| Compound | Symmetry | Case | Method | Remark | Result |
|---|---|---|---|---|---|
| beta-Ga2O3 | C2/m | Zr on Ga's site next to interstitial O, charge 0, spin 1/2, on the Ga site with 6 O at a mean 2.00 Å, about C1 symmetry, nucleus: Ga with 5 O at 1.86 to 2.00 Å, 2.0 Å from the atom with the most spin | DD-PBE0 on HSE06 geometries | this charge is never the stable one | ⁶⁹Ga quadrupolar coupling constant C_Q 21.8 MHz; ∫(ρ↑ − ρ↓) dV over the atom's Voronoi cell -0.010 electrons |
| ZnSe (F-43m) with a substitutional bromine concentration of 1.4×10²¹ cm⁻³ (6.25% of the selenium sublattice) | - | periodic dopants in the neutral charge state, lattice vectors of the r2SCAN-relaxed undoped host, spin-orbit effects omitted | HSE06 on r2SCAN geometries | not checked against measurements; the sampled k-points may miss some valleys | penetration of the Fermi level into the conduction band of the impurity-free host with as many electrons in a uniform positive background 1.482 eV |
| gaseous LaH(OEt)2⁺ | - | doublet, rearranged, cation of: diethoxohydridolanthanum | ωB97X-D3(BJ) | - | q_Hirshfeld(La) 0.89 e; spin population (Hirshfeld) of the lanthanum atom 0.97 |
| amorphous multicomponent oxide with In, Ga and Zn cations in a mole ratio of 3:2:1 | - | O atom (bonded to 1 In, 1 Ga and 2 Zn; 3.21 Å from the defect) at interstitial H (charge -1; as a hydroxyl; nearest metals Zn at 2.4 Å, Zn at 2.6 Å, Ga at 2.7 Å, In at 2.7 Å and In at 3.0 Å) | HSE06 on r2SCAN geometries | such values missed their lab check; a learned potential made the glass; metals trap two of the electrons, and in HSE06 such forms are almost never as stable as charge +1; includes a lasting rearrangement of the glass | ¹⁷O quadrupolar coupling constant C_Q -4.35 MHz |
| dimer-reconstructed Si(100)-(2×1) surface with each dimer atom capped by one H | - | etch step Cl(g) → Cl (on its neighbour Si), with the surface's Si-Si parted (the first reaction of Cl• near the Si-Si back bond of (*Si)2(*SiH)SiCl), 1.18 nm² slab cell | HSE06-D3(BJ)//r2SCAN+rVV10 | this method missed its lab check on barriers; a barrierless path may exist; another bond may react more easily; its electronic state is in doubt; semilocal DFT tends to lower or remove radicals' barriers; the etchant has already bound at the start; the path was followed in a higher electronic state; the saddle may be that of another motion; without the halogen atom's spin-orbit coupling | transition-state energy relative to the separated reactants -1.24 eV |
| 2H-MoS₂ (space group P63/mmc) with P replacing 1.56% of the S atoms (5.8×10²⁰ cm⁻³) | - | bulk layered, periodic doping with neutral dopants, undoped r2SCAN+rVV10 lattice constants kept, 3m site | r2SCAN+rVV10 | not checked against measurements | mean nearest-neighbour distance of phosphorus 2.429 angstrom; displacement of the P atom from its ideal lattice site 0.05 angstrom; ⟨d_NN⟩ of the replaced atom in the pure host 2.405 angstrom |
| cubic O₃Y₂ | - | V_{O}-Si_{Y} associate, charge +1, on the Y site with 6 O at 2.25 to 2.33 Å, atom: Si with 3 O at 1.73 to 1.74 Å, part of the defect | PBEsol ΔSCF on r2SCAN geometries | such values missed their lab check; the frozen core may make Si's shifts 10 to 20% too large | Si 2p XPS chemical shift vs. Si on the Y site (q = +1) -1.29 eV |
| reaction Hf(CH3)(NH3)Cp2* → Hf(NH3)Cp2* + CH3* on Hf/N-terminated HfN(100) | - | - | optB88-vdW//rev-vdW-DF2 | the same calculation in rev-vdW-DF2 missed its lab check; only an estimate, as no saddle converged | intrinsic activation energy of the surface step, from the adsorbed reactant 0.53 eV |
| adsorbate-free ZrN(100) | - | ordered monolayer of the carboxylic acid C13H26O2 (R-COOH → RCOO* + ½ H2, R = dodecyl), molecular coverage 4.77 nm⁻², 1 per periodic cell | rev-vdW-DF2 | this kind of calculation missed its lab check; such changes were mostly too negative | overlayer-induced change in work function ΔW 0.14 eV |
| bare θ-TaN(0001), ending in Ta | - | ordered monolayer of the carboxylic acid C11H5F17O2 (R-COOH → RCOO* + ½ H2, R = 1H,1H,2H,2H-perfluorodecyl) | BEEF-vdW on rev-vdW-DF2 geometries | this kind of calculation missed its lab check; at one density or more, a carboxylate has bent over, and binds through its carbon too | packing density with the lowest energy per molecule among 2.69, 3.36 and 3.84 3.36 molecules/nm² |
| interfacial diffusion of S at the Rh(111)/α-quartz SiO₂(0001) coincidence interface with O termination | - | commensurate 13:4 interface supercell, rotated 13.9°, SiO₂ strained -1.5%/-1.5% | RPBE | the same calculation in r2SCAN missed its lab check; an idealized interface | total activation energy for diffusion along [-101] 2.03 eV; total activation energy for diffusion along [1-21] 2.03 eV; activation energy difference relative to bulk diffusion, along the easiest direction -0.05 eV; activation energy in the easiest direction minus the bulk value, plus the segregation energy -2.11 eV |
| MgO | Fm-3m | Ti on Mg's site next to a vacancy of Mg, charge -1, spin 1/2, about Cs symmetry, nucleus: O with 1 Ti at 2.10 Å and 5 Mg at 2.11 to 2.12 Å, 2.1 Å from the atom with the most spin, mean of 2 alike | DD-PBE0 on HSE06 geometries | - | isotropic hyperfine interaction with the oxygen-17 nucleus 0.41 MHz; ¹⁷O anisotropic HFCC A_aniso (A∥ = A_iso + 2A_aniso) -3.72 MHz; C_Q(¹⁷O) 0.78 MHz; ∫(ρ↑ − ρ↓) dV over the atom's Voronoi cell 0.026 electrons |
| interstitial O near the monoclinic HfO₂(001)/amorphous SiO₂ interface | - | 5.5 Å inside a-SiO₂ from interface 1, coordinated by 1 O (q = +2) or 2 Si (q = -2) | HSE06 | one site in one model; a metastable level; the defect moves or rebonds away from this site; its depth differs with its charge; this method missed its lab check | height of the +1/0 charge-state transition level above the valence band maximum of monoclinic HfO₂ 1.68 eV; (+1/0) trap depth below the conduction band of monoclinic HfO₂ (E_C − E_T) 4.00 eV; E_t − E_v (+1/0), a-SiO₂ 2.23 eV; E_C − E_t (+1/0, a-SiO₂) 5.25 eV |
| CSi | F-43m | Na interstitial at the C-core 90° Shockley partial dislocation, Burgers vector 1/6⟨112⟩, line along ⟨110⟩, glide plane (111), core structure: glide set, with the double-period reconstruction, one defect per 12.3 Å of line | r²SCAN | - | distance between Na and its closest neighboring atom at the core, charge +1 2.17 angstrom; Loewdin partial charge of the sodium atom at the dislocation core, for overall defect charge +1 0.81 e; lowest-energy site to core center distance (q = +1) 1.7 angstrom; excess Voronoi volume, in the undecorated dislocation core, of the lowest-energy site for defect charge +1 3.8 % |
| CCH₂CHCCCHCHC* → CCH₂CHCC* + CHCHC* on Ir(100) | - | - | optB88-vdW//rev-vdW-DF2 | the same calculation in rev-vdW-DF2 missed its lab check | intrinsic activation energy of the surface step, from the adsorbed reactant 1.69 eV |
| gaseous P(NH2)(OtBu)2⁺ | - | doublet, cation of: aminobis(tert-butoxy)phosphine | ωB97X-D3(BJ) | - | q_Hirshfeld(P) 0.52 e; amido ligand charge (Hirshfeld) 0.15 e; Hirshfeld charge on each tert-butoxo ligand 0.16 e; spin population (Hirshfeld) of the phosphorus atom 0.54; Hirshfeld spin population ρ_s(amido) 0.17; Hirshfeld spin population on each tert-butoxo ligand 0.14 |